First-principles data

Crystal, Symmetry, System, Theory, Remark, Result
ScHfNi, -, "slab cut parallel to the (001) plane, thickness ≈ 8 Å, indices referred to the ordered cell", PBEsol, "doubtful: the average over energy may be far from the value at the Fermi level itself, and can even change the other way", "near-Fermi-level density of states (DOS, window half-width ≈ 0.2 eV) 1.158 states/eV per atom"
Ti3CoSi2, "Pnnm, No. 58", "(100) surface, 12.6 Å thick", AM05, -, "near-Fermi-level density of states (DOS, window half-width ≈ 0.2 eV) 0.785 states/eV per atom; degree of spin polarisation around EF -0.68 %; maximum site-projected spin moment 0.912 Bohr magnetons"
Pt2Cu3, "P42/m, No. 84", "(110) surface, 8.2 Å thick", vdW-DF-C09, -, "near-Fermi-level density of states (DOS, window half-width ≈ 0.2 eV) 0.612 states/eV per atom"
TaSnSSe3, Pm, "sheet, 4 layers", HSEsol, -, "near-Fermi-level density of states (DOS, window half-width ≈ 0.2 eV) 0.319 states/eV per atom"
FeCo7, "P-6m2, No. 187", "(11-20) surface, 6.1 Å thick", HSE06, "doubtful: the cells may differ in a second way, such as a distortion that only some of them made, so their differences needn't come from the stated change", "near-Fermi-level density of states (DOS, window half-width ≈ 0.2 eV) 0.192 states/eV per atom"
Nb2IrCo3, P63/mmc, "(10-10) surface, 4.1 Å film", LDA, -, "near-Fermi-level density of states (DOS, window half-width ≈ 0.2 eV) 1.535 states/eV per atom"
CaRhP, P213, "(001) surface, 9.2 Å film", HSE06, -, "near-Fermi-level density of states (DOS, window half-width ≈ 0.2 eV) 0.425 states/eV per atom"
Co3CuAl4, "P4/mmm, No. 123", -, r2SCAN+rVV10, -, "near-Fermi-level density of states (DOS, window half-width ≈ 0.2 eV) 0.338 states/eV per atom"
Ti3Nb2, I4/mmm, -, WC, -, "near-Fermi-level density of states (DOS, window half-width ≈ 0.2 eV) 1.724 states/eV per atom"
VTaC2, -, "(100) film, about 13 Å thick, with W for the outermost V", HSE06, -, "near-Fermi-level density of states (DOS, window half-width ≈ 0.2 eV) 0.348 states/eV per atom"
MoMn2B4, "Immm, No. 71", -, PBEsol, -, "near-Fermi-level density of states (DOS, window half-width ≈ 0.2 eV) 0.341 states/eV per atom; degree of spin polarisation around EF -37.39 %; maximum site-projected spin moment 1.674 Bohr magnetons"
Pd5Zn4Al, "P4/mmm, No. 123", "(110) surface, 4.4 Å thick", r2SCAN, -, "near-Fermi-level density of states (DOS, window half-width ≈ 0.2 eV) 0.421 states/eV per atom"
Hf2NbGe, "P4/mmm, No. 123", "(110) surface, 4.9 Å thick", r2SCAN, -, "near-Fermi-level density of states (DOS, window half-width ≈ 0.2 eV) 1.249 states/eV per atom"
La6CSb2, -, "slab cut parallel to the (111) plane, slab thickness of about 12 Å, indexed in the ordered cell, La atoms nearest the surface replaced with Gd", HSE12s, -, "near-Fermi-level density of states (DOS, window half-width ≈ 0.2 eV) 0.575 states/eV per atom; degree of spin polarisation around EF 21.26 %; maximum site-projected spin moment 7.085 Bohr magnetons"
AuAsTe, -, "slab cut parallel to the (010) plane, slab thickness of about 8 Å, indexed in the ordered cell, As atoms nearest the surface replaced with Sb", LDA, -, "near-Fermi-level density of states (DOS, window half-width ≈ 0.2 eV) 0.370 states/eV per atom"
TaNb8, "I4/mmm, No. 139", -, LDA, -, "near-Fermi-level density of states (DOS, window half-width ≈ 0.2 eV) 1.486 states/eV per atom"
GdPt2In, P63/mmc, "(10-10) surface, 7.9 Å film", HSE06, -, "near-Fermi-level density of states (DOS, window half-width ≈ 0.2 eV) 0.391 states/eV per atom; degree of spin polarisation around EF -0.02 %; maximum site-projected spin moment 7.155 Bohr magnetons"
CoSe (cobalt monoselenide), "R-3m, No. 166", -, rMS-RPBEl, -, "near-Fermi-level density of states (DOS, window half-width ≈ 0.2 eV) 0.921 states/eV per atom; Fermi-surface average of vF 3.199 10⁵ m/s"
CaPtAl4, Cmcm, "(110) surface, 8.1 Å film", r2SCAN, -, "near-Fermi-level density of states (DOS, window half-width ≈ 0.2 eV) 0.415 states/eV per atom"
ScAuAgGa, -, "slab cut parallel to the (110) plane, approximately 9 Å thick", LDA, -, "near-Fermi-level density of states (DOS, window half-width ≈ 0.2 eV) 0.534 states/eV per atom"
EuTl3, "Pm-3m, No. 221", -, PBEsol, -, "near-Fermi-level density of states (DOS, window half-width ≈ 0.2 eV) 0.860 states/eV per atom; Fermi-surface average of vF 5.174 10⁵ m/s; degree of spin polarisation around EF 34.93 %; maximum site-projected spin moment 6.558 Bohr magnetons"
Sc7Co2Se2, Imm2, "(010) surface, 6.9 Å film", r2SCAN, -, "near-Fermi-level density of states (DOS, window half-width ≈ 0.2 eV) 1.145 states/eV per atom"
ScIr2Ga4, "R-3m, No. 166", "(0001) surface, 20.7 Å thick", PBEsol, -, "near-Fermi-level density of states (DOS, window half-width ≈ 0.2 eV) 0.497 states/eV per atom"
TiPt7, "I4/mmm, No. 139", "(100) surface, 3.9 Å thick", HSE06, doubtful, "near-Fermi-level density of states (DOS, window half-width ≈ 0.2 eV) 0.574 states/eV per atom"